Simulation summary

With DFT (r2SCAN), we obtain for V_Si near the nitrided SiO2/4H-SiC interface on the polar faces (3.2 Å into 4H-SiC from interface 1, Si face (0001) of 4H-SiC against nitrided SiO2) (remark: one site in one model; the defect moves or rebonds away from this site; its rebonding leaves an atom further out short of a bond; the same calculation in HSE06 missed its lab check) an ε(+2/+1) − E_VBM, 4H-SiC of 0.64 eV and an ε(+1/-1) − E_VBM, 4H-SiC of 1.33 eV.
Calculations on the reactant complex (RC) of the protolysis AlF3(g) + CH3CH2OH(g) → Al(CH3CH2O)F2(g) + HF(g) (spin multiplicity 1) with ωB97X-D3(BJ) yield a S − S(separated reactants) at 298 K and 1 bar of -150.3 J/(mol K) and a Σq_Hirshfeld (atoms of reactant 1) of -0.37 e.
Calculations on an interstitial H defect in the near-interface region of an amorphous SiO2/monolayer MoS2 stack (0.4 Å deep on the ML MoS2 side of interface 1, +1 charge state bonded to 1 O, -1 charge state bonded to 1 S) with HSE06+D3(BJ) (remark: one site in one model; its depth differs with its charge) yield a net spin magnetic moment in charge state +1 of 0.00 Bohr magnetons, a shortest bond length of the H atom, to O, charge state +1 of 0.987 angstrom and an IAO charge of the H atom, charge state +1 of 0.41 e.
Calculations on the band of the Si-O stretch of OH bonded to Si (one mode per cell) at the reacting site after the step O-H* + MoO2Cl2 → O-MoO2Cl* + HCl on dimerized Si(100)-(2×1) slab with one Si–OH and one Si–H bond per dimer (all Si–OH on the same side of the row) (cell area 1.2 nm²) with DFT-PBEsol (remark: not checked against measurements; the product may have lower forms) yield an out-of-plane IR intensity per cell of 22 km/mol.
With HSE06 on r2SCAN+rVV10 geometries, we obtain for polar orthorhombic Hf0.5Zr0.5O2 (space group 29) with cation-site Er at 6.25% and compensating O vacancies on 1.56% of the O sublattice (epitaxial constraint: polar phase (001), biaxial strain +2%, orientation of lowest energy for this phase, 1 SQS, Hf15Zr15Er2O63) (remark: not checked against measurements; 4f levels left out) a computed bandgap energy (counting any defect levels) of 4.9 eV.
Calculations on the HCO* → CO* + H* step on Al-terminated D0₂₃-ZrAl3(110) with harmonic transition-state theory on rev-vdW-DF2 (remark: this method missed its lab check on barriers; the barrier may be too low, as DFT didn't follow the whole path) yield a log10 k_fwd (s⁻¹) at 200 °C of 2.9, a log10 k_fwd (s⁻¹) at 300 °C of 4.8, a log10 k_fwd (s⁻¹) at 400 °C of 6.1 and a lg(k_rev/s⁻¹) at 300 °C, site-normalised, unit coverages of 4.8.
Calculations on near-interfacial O_i defect in an a-HfO2/a-In2O3 stack (1.1 Å into the amorphous In2O3 from interface 2, bonded to 2 In + 1 O at charge +2, bonded to 1 Hf + 3 In at charge -2, Fermi level at the VBM of amorphous In2O3, against O2 molecules) with hybrid DFT (HSE06) (remark: one site in one model; its depth differs with its charge; not checked against measurements) yield a defect formation energy E_f for q = +1 of 0.01 eV.
Calculations on gaseous TeCl(NiPr2) (name: chloro(diisopropylamido)tellurium) with PBE0-D3(BJ)//ωB97X-D3(BJ) (remark: not checked against measurements; the ion is at best metastable) yield an adiabatic ionization potential of 7.43 eV.
Calculations on an In atom (bonded to 5 O; 3.50 Å from the defect) at an O vacancy holding one H (charge -1; as H on metal; the missing O was bonded to 2 In and 2 Zn; nearest metals Zn at 1.7 Å, In at 1.8 Å, Zn at 2.0 Å, In at 2.4 Å and In at 3.5 Å) in amorphous In-Ga-Zn oxide (In:Ga:Zn = 2:1:3) with DFT (r2SCAN) (remark: not checked against measurements; a learned potential made the glass; it may ionize in a larger cell; metals trap two of the electrons, and in HSE06 such forms are almost never as stable as charge +1; without the cell's charged background, about 0.2 eV higher per unit of positive charge; with the core hole its sign may differ) yield an initial-state chemical shift of the In 1s binding energy from its mean in the defect-free film of 0.29 eV and an In 1s binding energy shift in the initial-state approximation, relative to the same atom without the defect of -0.02 eV.
With DFT (r2SCAN), we obtain for a Zn atom (bonded to 4 O; 3.40 Å from the defect) at interstitial H (charge +1; as a hydroxyl; nearest metals Ga at 2.4 Å, In at 2.6 Å, Zn at 2.7 Å, Ga at 2.9 Å and Zn at 3.4 Å) in a-InGaZnO4 at a low density of 5.24 g/cm³ (remark: not checked against measurements; a learned potential made the glass; without the cell's charged background, about 0.2 eV higher per unit of positive charge; with the core hole its sign may differ) an initial-state chemical shift of the Zn 1s binding energy from its mean in the defect-free film of -0.16 eV and a Zn 1s binding energy shift in the initial-state approximation, relative to the same atom without the defect of -0.01 eV.
With PBE0-D3(BJ)/SMD//B3LYP-D4, we obtain for the reaction SiF3(AsH2) + H2O → SiF3(OH) + AsH3 in aqueous solution (undissociated solutes at 1 mol L⁻¹ in pure water, no explicit solvent molecules) (remark: checked against only a few measurements) a reaction Gibbs energy Δ_rG at 25 °C of -70.0 kJ/mol.
Calculations on oxygen vacancy (V_O) close to the interface between amorphous La2O3 and amorphous SiO2 (at a depth of 4.9 Å in amorphous La2O3 from interface 1, 4-fold coordinated by La) with hybrid DFT (HSE06) (remark: one site in one model; this method missed its lab check) yield a Fermi contact coupling of 139La at the atom carrying the most spin, charge state +1 of 274.2 MHz.